Simulation summary

Q: What does RPBE on r²SCAN geometries give for the recoil ejection of O from the surface of fluorinated rutile SnO2(110), with 4.7 terminal F and 4.7 bridging F per nm² (momentum imparted along the outward normal to O lying 2.02 Å below the uppermost atom and held to the surface by 3 O-Sn bonds, 1.29 nm² surface cell at 0 K) (remark: not checked against measurements)?
A: The frozen-atom removal energy (to take neutral O far away with every atom frozen) is 6.19 eV.

Q: What does DFT-r2SCAN give for the recoil ejection of AlF from the surface of rearranged form of amorphous Al2O3 with F, then modified (O replaced by 2 F: 5.4 per nm²) (outward-normal kick to the whole AlF group incl. shared ligands, 1 Al-O, 3 Al-F and 1 F-Al bonds to the surface, Al 2.14 Å below the highest atom, 1.11 nm² cell, 0 K) (remark: a learned potential made the glass)?
A: The mean Bader charge of the Al bonded to it (before the kick) is 2.52 e, the mean Bader charge of the F bonded to it (before the kick) is -0.87 e and the mean Bader charge of the O bonded to it (before the kick) is -1.62 e.

Task: estimate the r²SCAN+rVV10 with HSE06 band edges result for selenium-site antimony in triclinic ordered GeSe0.75S0.25 (P-1, No. 2) (ordered alloy, Wyckoff position 2i, coordinated by 3 Ge at an average distance of 2.57 Å) (remark: a further charge may be stable; this method missed its lab check).
Answer: highest stable charge 0.00 e and lowest stable charge -1 e

Task: estimate the DFT-r2SCAN result for a silicon vacancy adjacent to silicon-site phosphorus in tetragonal ZrSiO4 (I41/amd, No. 141) (charge 0, Cs symmetry, local vibrational mode: the highest of 2, mainly a stretch of O-O) (remark: its lab check passed, but had no case like this).
Answer: isotope shift of the harmonic wavenumber (¹⁸O in place of ¹⁶O at the defect's O) -34.5 cm-1 and isotope shift of the harmonic wavenumber (¹⁸O in place of ¹⁶O at an O 1.31 Å from the defect's O) -34.5 cm-1

Task: estimate the r²SCAN+rVV10//rev-vdW-DF2 result for the reaction Mo(C6H6)(CO)3* → Mo(cyclo[CCHCHCHCHCH])(CO)3* + H* on Mo(110) precovered with 1.7 C6H6 per nm² (1.75 nm² cell) (remark: the same calculation in rev-vdW-DF2 missed its lab check on clean surfaces' barriers; the barrier may be too high, as the path starts above the reactants' lowest state; the clean surface's value is doubtful; it binds differently on the clean surface).
Answer: energy of the transition state less that on the clean surface, both relative to the gas 0.89 eV

Task: estimate the HSE06 on r²SCAN geometries result for an O atom (bonded to 2 In and 1 Ga; 3.14 Å from the defect) at an O vacancy holding two H (charge 0; as two H on metals; the missing O was bonded to 3 In and 1 Ga; nearest metals In at 1.9 Å, In at 2.1 Å, Ga at 2.4 Å, In at 2.5 Å and In at 3.9 Å) in a-In-Ga-O (cation ratio In:Ga = 1:1) (remark: such values missed their lab check; a learned potential made the glass).
Answer: quadrupole coupling C_Q of ¹⁷O 5.03 MHz

Task: estimate the PBEsol ΔSCF on r²SCAN+rVV10 geometries result for a surface Co atom (bonded to 9 Co, and to Si and I of the adsorbate; 0.1 Å above the adsorbate-free surface's top heavy atom; one of 2 alike) beside reacted SiI4 (split into Si (on Co) and 4 × I (on Co)) on clean (0001) surface of cobalt (coverage 1.19 × 10¹⁴ cm⁻²) (remark: its lab check passed, but had no case like this; other products may be lower; about the mean of a spin-split line).
Answer: core-level Co 2p3/2 binding-energy shift (relative to the substrate's own line) -0.18 eV

Task: estimate the r²SCAN+rVV10 result for a surface Hf atom (bonded to 6 O, and to O of the adsorbate; 1.1 Å below the adsorbate-free surface's top heavy atom) beside the adsorbed product of the step O-HfCl3* + H2O → O-HfCl2(OH)* + HCl (earlier: HfCl4 binds at O-H and loses Cl as HCl) on hydroxylated monoclinic HfO2(001), with 7.6 bridging OH per nm² (coverage 0.95 per nm²) (remark: the product may have lower forms).
Answer: shortest bond length Hf-O 2.06 Å, longest bond length Hf-O 2.28 Å and bond length Hf-O (to the adsorbate) 2.19 Å

Task: estimate the LAK on r²SCAN geometries result for an O atom (bonded to 1 In, 1 Ga and 1 Zn; 3.85 Å from the defect) at interstitial H (charge +1; as a hydroxyl; nearest metals In at 2.6 Å, Zn at 2.7 Å, In at 2.8 Å, Zn at 2.9 Å and In at 3.0 Å) in In-Ga-Zn oxide (amorphous, 1:2:1 metal atomic ratio) (remark: such values missed their lab check; a learned potential made the glass).
Answer: quadrupole coupling C_Q of ¹⁷O 4.34 MHz

Q: What does DFT-PBEsol give for interstitial Mo in zinc-blende GaAs (F-43m) (in the lowest form on its migration path) (remark: the same calculation in r2SCAN missed its lab check)?
A: The isotropic principal value of the elastic dipole (positive if it expands the crystal) (charge 0) is 2.6 eV.

Q: What does LAK on r²SCAN geometries give for MgZnO2 (Pmc21) with Si on 3.12% of the Mg sites (6.6×10²⁰ cm⁻³) (ordered alloy, periodic array of neutral dopants, at the undoped r2SCAN lattice, no spin-orbit coupling) (remark: not checked against measurements)?
A: The shift on doping of the lowest level into which the valence band edge splits is -0.045 eV, the spectral weight of the lowest level into which the valence band edge splits is 27 %, the shift on doping of the second-lowest level into which the valence band edge splits is 0.042 eV and the spectral weight of the second-lowest level into which the valence band edge splits is 56 %.

Task: estimate the RPBE on r²SCAN geometries result for niobium-site silicon in tetragonal NbAl3 (I4/mmm, No. 139) (chemical-potential range limited by precipitation of the pure elements or by vacancies forming spontaneously, without other compounds as competing phases) (remark: not checked against measurements).
Answer: solution energy (Nb-rich, Si from bulk Si) 3.76 eV and solution energy (Al-rich, Si from bulk Si) 2.09 eV

Task: estimate the DFT-r2SCAN result for interstitial O near the a-HfO2/a-InGa3Zn2O8 interface (0.1 Å into the amorphous HfO2 from interface 2, bonded to 1 In + 2 O at charge +2, bonded to 2 Ga + 1 In + 1 Zn at charge -2, Fermi level at the VBM of amorphous InGa3Zn2O8, against O2 molecules) (remark: one site in one model; its depth differs with its charge; not checked against measurements).
Answer: formation energy (charge +2) 0.74 eV

Q: What does ωB97M-V/SMD//B3LYP-D4 give for the aqueous reaction in which ClO⁻ oxidizes the silicon–silicon bond of SiF2-Si on an edge of the hydrogen-capped ten-silicon cage representing the silicon (100) face (one-step oxidation, [etchant] = 1 M, 3 extra explicit H2O) (remark: this method missed its lab check; rough, as its top isn't a saddle; only the oxidant's O transfer was searched, and its Cl transfer may be much faster)?
A: The gas-phase electronic part of the Gibbs energy barrier at 25 °C is -100.8 kJ/mol, the continuum solvation part of the Gibbs energy barrier at 25 °C is 57.6 kJ/mol, the zero-point part of the Gibbs energy barrier at 25 °C is 13.4 kJ/mol, the thermal enthalpy part of the Gibbs energy barrier at 25 °C is -1.8 kJ/mol and the entropic (-TΔS) part of the Gibbs energy barrier at 25 °C is 64.3 kJ/mol.

Q: What does r²SCAN+rVV10 give for a C atom (in C2H6OSSb; bonded to 3 H and C) of the adsorbed product of the step O-Sb(OEt)2* + H2S → O-Sb(OEt)(SH)* + EtOH (earlier: Sb(OEt)3 binds at O-H and loses OEt as EtOH) on α-cristobalite SiO2(101) with 4.9 single silanols per nm² (coverage 0.61 per nm²) (remark: the product may have lower forms)?
A: The bond length C-H is 1.09 Å, the bond length C-C is 1.51 Å and the height above the adsorbate-free surface's top heavy atom is 1.5 Å.

Task: estimate the r²SCAN+rVV10 result for the band of the bend of OH bonded to Ga and In (mixed with the bend of NH bonded to C and Si; the lower in wavenumber of 2 such; one mode per cell) at the reacting site before the step O-H* + O-SiH2(NHtBu)* → (O)2SiH2* + tBuNH2 (earlier: SiH2(NHtBu)2 binds at O-H and loses NHtBu as tBuNH2) on amorphous InGaZnO4 surface with 6.9 OH groups per nm² (lateral cell size 1.2 nm²) (remark: one small patch, and a learned potential made the glass).
Answer: share of the named motion in the band 48 %

Task: estimate the r²SCAN on r²SCAN+rVV10 geometries result for a surface Cu atom (bonded to 9 Cu, and to Al of the adsorbate; level with the adsorbate-free surface's top heavy atom; one of 2 alike) beside the adsorbed product of the step AlMe2(OiPr) → AlMe(OiPr)* + Me* on bare Cu(111) (coverage 1.14 per nm²) (remark: the product may have lower forms).
Answer: Bader charge of Cu (ground state) -0.35 e, Bader charge of Cu (with the core hole, counting its charge) 0.16 e and range of the initial-state Cu 2p3/2 shifts over the like atoms (highest less lowest) 0.05 eV

Task: estimate the PBEsol at r²SCAN's lattice result for a hydrogen interstitial defect adjacent to oxygen-site fluorine in C-type Y2O3 (charge 0, C1 symmetry, local vibrational mode: the 3rd highest of 3).
Answer: harmonic wavenumber (80-site cell, one k-point) 942 cm-1

Task: estimate the rev-vdW-DF2 result for outward diffusion of H at the Ir(111) surface (the most weakly bound atom of an adsorbed layer of 10.3 H atoms/nm² (6 per cell), with the others left on the surface, from its most stable site 2.15 to 4.3 Å deep to that up to 2.15 Å deep) (remark: not checked against measurements; not the effective barrier, as the route passes a lower minimum that would trap the atom).
Answer: energy of the saddle point relative to the starting site (without zero-point energy) 0.31 eV

Task: estimate the r²SCAN+rVV10 result for the Re(0001)/w-Zn0.67Mg0.33O(0001)/Re(0001) junction in short circuit (8 cation planes, ordered zigzag-chain alloy, hcp Re strained to match the film, single-domain, plane count beginning at the interface the polarization points away from) (remark: not checked against measurements; an interface reacted).
Answer: out-of-plane polar cation-anion offset in cation plane 7 0.62 Å and out-of-plane polar cation-anion offset in cation plane 8 0.68 Å

Task: estimate the RPBE ΔSCF on r²SCAN+rVV10 geometries result for a C atom (bonded to H, 2 C and Co; one of 3 alike) of intact adsorbed CoCp2 on bare Rh(111) (coverage 1.01 per nm²) (remark: not checked against measurements; partly dissociated, with a bond stretched by over 18%; includes a rearrangement of the slab).
Answer: core-level C 1s binding-energy shift (relative to C bonded to 4 H in gaseous CH4, after adding the adsorbate-free surface's work function) -1.50 eV

Q: What does r²SCAN on HSE06 geometries give for Y on La's site in hexagonal La2O3 (P-3m1) (charge +1, spin 1/2, about C1 symmetry, nucleus: La with 7 O at 2.32 to 2.78 Å, 2.78 Å from the atom with the most spin)?
A: The net spin on the atom (in its Voronoi cell) is -0.004 electrons.

Task: estimate the DFT-r2SCAN result for cleavage along a (0001) plane decorated with H interstitials in hexagonal SiC (P63mc, No. 186) (4H polytype, 6.1 H per nm² or 1 per 2 primitive cells of the plane, neutral cell, cut between atomic planes 1.89 Å apart, with Si outermost on one side and C on the other, with H in the crystal before cleaving).
Answer: Bader charge of H -0.07 e, shortest H-C distance 1.102 Å and expansion normal to the sheet 0.38 Å

Task: estimate the binary-encounter-Bethe (BEB) theory on Hartree-Fock orbitals with an ωB97M-V threshold result for gaseous SiCl2(NH2) (name: amidodichlorosilicon) (remark: this method missed its lab check).
Answer: peak total electron-impact ionization cross section 11.5 Å²